Ca2GeMg2Si (Pmc2_1, no. 26), same cell size and shape as Sr2Mg2SiGe by PBEsol (remark: without LO-TO splitting) → highest Γ-point phonon frequency 252 1/cm
CGe4Si (P3m1, no. 156), +2.25% [1-100] uniaxial strain by r2SCAN → density of states N(E) averaged over approximately EF ± 0.2 eV 0.072 states/eV per atom, strain energy 3.951 meV per atom, longitudinal stress in uniaxial tension (+) or compression (−) 3.014 GPa